Simulation summary

formation of cyclo[C(CH₂CH₃)CH₂CH₂CH₂CH₂CH₂]* and H* from cyclo[CH(CH₂CH₃)CH₂CH₂CH₂CH₂CH₂]* on the Mo(110) facet by harmonic transition-state theory on r²SCAN+rVV10//rev-vdW-DF2 (remark: the same calculation in rev-vdW-DF2 missed its lab check on barriers) → log10 of the forward rate constant in s⁻¹ (200 °C) 3.3, log10 of the forward rate constant in s⁻¹ (300 °C) 4.8, log10 of the forward rate constant in s⁻¹ (400 °C) 5.9, log10 of the backward rate constant in s⁻¹ (300 °C, per site at unit coverages) 2.8, log10 of the reaction probability per collision from the gas (300 °C) -3.1
alpha-TeO₂ (P4₁2₁2), arsenic on the oxygen site (AsO) by DFT (r2SCAN) → distance from the As atom to its nearest neighbour, O (charge +3) 1.78 Å, displacement of the As atom from the lattice site (charge +3) 1.02 Å, distance from the As atom to its nearest neighbour, O (charge +1) 1.90 Å, displacement of the As atom from the lattice site (charge +1) 0.65 Å, distance from the As atom to its nearest neighbour, Te (charge -1) 2.51 Å, displacement of the As atom from the lattice site (charge -1) 0.59 Å